| compound | symmetry | theory | density of states at the Fermi level [per eV per atom] |
|---|---|---|---|
| CoGe₄ | I4/mmm, No. 139 | r2SCAN meta-GGA | 0.36 |
| Pd₄Pt₄Ag | I4/mmm, No. 139 | r2SCAN meta-GGA | 1.40 |
| SrCo2AsN | Cmcm | r2SCAN meta-GGA | 0.50 |
| Y2AsP | R-3m | r2SCAN meta-GGA | 0.077 |
| LiPaNi₄ | F-43m, No. 216 | r2SCAN meta-GGA | 0.27 |
| Ba₂Pd₃AgGa₄ | P-4m2, No. 115 | r2SCAN meta-GGA | 0.54 |
| Au2ZnAl6 | Immm | r2SCAN meta-GGA | 0.25 |
| SrCu₃Pd₄O₁₂ | Im-3, No. 204 | r2SCAN+U | 0.13 |
| NbNi₃Zn₂ | P4/mmm, No. 123 | r2SCAN meta-GGA | 0.48 |
| Ba₆IrBi₂ | P2₁/c, No. 14 | r2SCAN+rVV10 | 0.24 |
| Fe₄NiPt₅ | P4/mmm, No. 123 | r2SCAN meta-GGA | 0.79 |
| Ca₃Ag₂ | Immm, No. 71 | r2SCAN meta-GGA | 0.70 |
| Sr₃Pd₆As₄P₂ | Immm, No. 71 | r2SCAN meta-GGA | 0.37 |
| MgZnAl₃ | P2₁/m, No. 11 | r2SCAN meta-GGA | 0.35 |
| Sr₃Ga₂Si₄ | C2/m, No. 12 | r2SCAN meta-GGA | 0.10 |
| Ta2Ru3Ga | Cmmm | r2SCAN meta-GGA | 0.57 |
| Ti8TaNb2 | C2/m | r2SCAN meta-GGA | 1.19 |
| Zr2N | R-3m | r2SCAN meta-GGA | 0.34 |
| CoNiAs | Pnma, No. 62 | r2SCAN meta-GGA | 0.30 |
| Zr2PtZn | P4/mmm | r2SCAN meta-GGA | 0.73 |
| Ti₆TaBi | Amm2, No. 38 | r2SCAN meta-GGA | 0.88 |
| Li₃Mn₂TiSe₆ | C2/m, No. 12 | r2SCAN meta-GGA | 0.33 |
| La₃Ag₉Al₂ | Immm, No. 71 | r2SCAN meta-GGA | 0.55 |
| Bi₂InO₆ | P321, No. 150 | r2SCAN meta-GGA | 0.20 |